We ran r²SCAN+rVV10 on the reaction SiH3Cl(g) → SiH3* + Cl* (dissociative adsorption) at neighbouring atoms of two dimers in one row (bare Ge and bare Ge) on otherwise H-covered Si(001) with a (2×1) reconstruction (surface cell area 2.36 nm²) and found that its interatomic distance of the newly created Si-Ge bond in the reaction product is 2.38 Å and its interatomic distance of the newly created Cl-Ge bond in the reaction product is 2.20 Å.

We ran r²SCAN+rVV10 on the reaction Si3H8(g) + H* → Si2H5* + SiH4(g) (exchange with a surface group; the molecule's Si atom gives one of its own H atoms to the leaving group, and takes the surface's) at a surface Ge atom on H-covered Ge(111) (1.25 nm² cell) and found that its interatomic distance of the newly created Si-Ge bond in the reaction product is 2.39 Å and its interatomic distance of the newly created Si-H bond in the reaction product is 1.49 Å.